Simulation summary

Sc6BC (P2/m) (1 + 1 superlattice) was studied in AM05 (remark: doubtful: the average over energy may be far from the value at the Fermi level itself, and can even change the other way), where its density of states within about 0.4 eV of the Fermi level equals 1.224 states/eV per atom.
Within optB88-vdW, LuYGe2 (Pmma) (SL with (m, n) = (1, 1)) (remark: doubtful: the cell isn't fully relaxed) is found to have a density of states within about 0.4 eV of the Fermi level of 0.498 states/eV per atom.